DFT results

formula; symmetry; system; method; remark; result
low-cristobalite SiO2(101) (single-silanol coverage: 4.9 nm⁻²); -; "band of the O-H stretch of hydrogen-bonded OH bonded to Si (the lower in wavenumber of 2 such; one mode per cell) at the reacting site after the step O-Hf(C5H5)(NMe2)2* → O-HfH(C5H5)(NMe2)* + MeN=CH2 (earlier: HfCp(NMe2)3 binds at O-H and loses NMe2 as HNMe2), slab model with a cell area of 1.6 nm²"; DFT (PBEsol); "such values missed their lab check in r2SCAN+rVV10; the product may have lower forms"; ν̃_harm 3248 cm^-1
bare Ir(111); -; band of the Al-Cl stretch of Cl bonded to Al and Ir (one mode per cell) at the reacting site after the step AlCl3 → AlCl2* + Cl*, 1.0 nm² cell; rev-vdW-DF2; "such values missed their lab check in r2SCAN+rVV10; the product may have lower forms"; ν̃_harm 368 cm^-1
zinc-blende GaP; F-43m; N on P's site next to Te on P's site, charge +1, Cs symmetry, local vibrational mode: the highest of 3, mainly a stretch of Ga-N; r2SCAN meta-GGA; -; "ν_harm 517 cm^-1; ω_harm (64-site cell, 1 k-point) 513 cm^-1; localised-mode wavenumber in the harmonic approximation for ¹⁵N rather than ¹⁴N on the defect's N site 501 cm^-1"
cubic Y2O3; Ia-3; N–Si defect pair (N_O–Si_Y), charge 0, C1 symmetry, local vibrational mode: the 2nd highest of 4, mainly a stretch of O-Si; RPBE at r²SCAN's lattice; its lab check passed, but had no case like this; ν_harm 693 cm^-1